{"compound": "Co₈C₃N", "space_group": "C2/m", "method": "PET-OMat-S (machine-learned potential)", "bulk modulus [GPa]": 243}
{"compound": "Pb₇SSe₂Te₄", "space_group": "P1", "system": "tellurium-site chlorine (site 4 of 4), 1 in 8", "method": "r²SCAN", "remark": "doubtful: it includes the strain energy of another functional's geometry", "substitution energy [eV]": -0.50}
{"compound": "Ga₂Rh₃Ca", "space_group": "P6/mmm", "method": "HISS", "density of states within about 0.4 eV of the Fermi level [states/eV per atom]": 0.349}
{"compound": "Sn₈NiCoPd₂", "space_group": "I4/mmm", "method": "r²SCAN", "energy of formation [eV per atom]": -0.19}
{"compound": "Zn₃Rh₂La", "space_group": "P6/mmm", "method": "PBEsol", "density of states within about 0.4 eV of the Fermi level [states/eV per atom]": 0.539}
{"compound": "B₄P₃As", "space_group": "I-42m", "method": "PBEsol+D3(BJ)", "hole mass (harmonic mean over directions) [m_e]": 0.276}
{"compound": "Al₂SiS (110) surface", "space_group": "I-42d", "system": "11.7 Å film", "method": "r²SCAN", "computed smallest direct gap [eV]": 0.970}
{"compound": "MoHf₂Si₂", "space_group": "P4/mbm", "method": "PBEsol", "density of states within about 0.4 eV of the Fermi level [states/eV per atom]": 0.359, "shear modulus (Hill average) [GPa]": 120.4, "Young's modulus (Hill average) [GPa]": 296.6, "elastic constant C11 [GPa]": 338.4, "elastic constant C12 [GPa]": 130.3, "elastic constant C13 [GPa]": 113.9}
{"compound": "Mn4FePtNi4", "space_group": "P4mm", "system": "(110) surface, 6.1 Å film", "method": "PBEsol", "density of states within about 0.2 eV of the Fermi level [states/eV per atom]": 0.978, "spin polarisation near the Fermi level [%]": -18.83, "largest spin moment on one atom [μB]": 3.690}
{"compound": "RuLa₂BaO₆", "space_group": "R-3", "system": "lanthanum-site hafnium, 1 in 8", "method": "HSE06", "net spin moment of the cell [μB]": 7}
{"compound": "RhCoV₃Nb₃", "space_group": "R3", "method": "LDA (VWN)", "remark": "doubtful: it includes the strain energy of another functional's geometry", "energy of mixing from Nb6CoRh and V6CoRh in the Pm-3 structure [meV/atom]": 42.54}
{"compound": "AlZr₃C₂ MAX phase", "space_group": "P6₃/mmc", "system": "carbon-site nitrogen, 1 in 16", "method": "PET-MAD-S 1.6 (machine-learned potential)", "substitution energy [eV]": -2.04}